DFT results

Task: estimate the HSE06 result for Ti2GeSi (Amm2) (remark: doubtful: it includes the strain energy of another functional's geometry).
Answer: E_f -0.47 eV/atom

Q: What does r2SCAN+rVV10 give for LaNi2Ga2 (I4/mmm)?
A: The E_f is -0.55 eV/atom.

Q: What does MS0 give for HgCd4S2Te3 (R3m) (remark: doubtful: it includes the strain energy of another functional's geometry)?
A: The E_f is -0.45 eV/atom.

Q: What does PBEsol give for Lu2InSn3O6 (C2/m)?
A: The E_f is -2.06 eV/atom.

Q: What does r2SCAN+rVV10 give for CdTiSeO6 (P312)?
A: The E_f is -1.73 eV/atom.

Q: What does BLYP give for SrSc2O4 (Cmcm) (remark: doubtful: it includes the strain energy of another functional's geometry)?
A: The E_f is -3.48 eV/atom.

Q: What does PBEsol give for Ni2Cl5F3 (Cm) (remark: not the ground state)?
A: The E_f is -0.69 eV/atom.

Q: What does PBEsol give for Mg3In2Se6 (R3)?
A: The E_f is -0.87 eV/atom.

Q: What does PBEsol give for Sc2TiZn3 (Cmmm)?
A: The E_f is -0.29 eV/atom.

Task: estimate the r2SCAN+rVV10 result for CaCo2SiPb (I4mm).
Answer: E_f -0.20 eV/atom

Q: What does r2SCAN give for A15 Mo3Ge?
A: The E_f is -0.16 eV/atom.
Experimentally, it has a formation enthalpy of -21 kJ/mol, or -0.0544 eV/atom.

Task: estimate the MS2 result for K2TeO4 (I4/mmm) (remark: doubtful: it includes the strain energy of another functional's geometry).
Answer: E_f -1.58 eV/atom

Q: What does PBEsol give for Sc3SbGa4O12 (P2)?
A: The E_f is -2.41 eV/atom.

Q: What does PET-OMat-S (machine-learned potential) give for In3AlSb2As2 (R3m)?
A: The E_f is -0.17 eV/atom.

Q: What does PET-OMat-S+D3(BJ) (machine-learned potential) give for CaAgSI (R-3m)?
A: The E_f is -1.33 eV/atom.

Q: What does RPA@r2SCAN give for NaInS2 (R-3m)?
A: The E_f is -1.19 eV/atom.

Q: What does LDA give for Ga2AlPSb2 (P3m1)?
A: The E_f is -0.19 eV/atom.

Q: What does PET-OMat-S (machine-learned potential) give for Ca3Al2As4 (C2/c)?
A: The E_f is -0.95 eV/atom.

Q: What does PBEsol give for CdScGaSe2Te2 (C2)?
A: The E_f is -0.67 eV/atom.

Q: What does LDA give for Au3Ag2In (P-6m2) (remark: doubtful: it includes the strain energy of another functional's geometry)?
A: The E_f is 0.05 eV/atom.

Task: estimate the HSE06 result for Y3SbBi2 (P-3m1).
Answer: E_f -1.24 eV/atom

Q: What does r2SCAN give for NbRu3Si2 (P4/mmm)?
A: The E_f is -0.56 eV/atom.

Task: estimate the r2SCAN result for W3Mo3Al2C4 (P3m1).
Answer: E_f 0.03 eV/atom

Q: What does BEEF-vdW give for Mo2GeSi3 (P4/mmm)?
A: The E_f is -0.35 eV/atom.